Computed values

Within RPBE, interstitial S in NiSi [Pnma] (remark: not checked against measurements; a host atom left its site as it relaxed) is found to have a defect formation energy relative to the lowest-energy S site at the Ni-rich limit where a native defect becomes spontaneous of 3.09 eV, a defect formation energy relative to the lowest-energy S site at the Si-rich limit where a native defect becomes spontaneous of 1.73 eV and a formation energy relative to the most stable S site, at the midpoint of the chemical potential range of 2.15 eV.